Simulation summary

hexagonal LaAuO₂ (P6₃/mmc) by DFT (PBEsol) → calculated VBM–CBM gap 2.43 eV
monoclinic ordered Sn₀.₅Ge₀.₅ (Cm) by SCAN+rVV10 → calculated VBM–CBM gap 0.00 eV
tetragonal ordered Zr₀.₅Ti₀.₅ (P4/mmm) by PBEsol+SOC → calculated VBM–CBM gap 0.00 eV
rhombohedral GeSe (R3̄m), sheared by +2.4% between the [11̄00] and [112̄0] axes by HSE06 hybrid DFT (remark: doubtful: so small a gap may close between the k-points) → calculated VBM–CBM gap 0.08 eV [experiment: unstrained GeSe (orthorhombic, Pnma): band gap 1.16 eV]
BaCaCd2Ag2 (P-3m1), on the lattice of BaCaAu2Ag2 by HSE06 hybrid DFT → calculated VBM–CBM gap 0.00 eV
hR24-WB₃ (R3̄m) by BLYP → calculated VBM–CBM gap 0.00 eV
orthorhombic Ca₂FeO₃ (Immm), at the lattice parameters of Sr₂FeO₃ by DFT-LDA → calculated VBM–CBM gap 0.00 eV
hexagonal IrB (P6₃/mmc) by HSE06 hybrid DFT → calculated VBM–CBM gap 0.00 eV
rhombohedral Cd₃ZnSTe₃ (R3m), +3% (112̄0) biaxial strain by HSE06 hybrid DFT → calculated VBM–CBM gap 0.86 eV
rhombohedral AuInS₂ (R3̄m) by DFT-LDA → calculated VBM–CBM gap 0.80 eV
rhombohedral Ca₂AuO₂Br (R3̄m), -3% (0001) biaxial strain by DD-RSH-CAM → calculated VBM–CBM gap 4.85 eV
tetragonal EuFeCoP₂ (I4̄m2) by LDA+U → calculated VBM–CBM gap 0.00 eV
orthorhombic Zr₂TiSiO₈ (C222) by GW (G0W0@r2SCAN) → calculated VBM–CBM gap 4.52 eV
Sc2O2S (P-3m1) by sX-LDA → calculated VBM–CBM gap 2.93 eV
trigonal MgLaAg₂Cu₂ (P3̄m1), at the lattice parameters of MgLaAg₂Zn₂ by DFT (PBEsol) → calculated VBM–CBM gap 0.00 eV
trigonal Mo₃RuN₄ (P3̄m1) by HSE06 hybrid DFT → calculated VBM–CBM gap 0.00 eV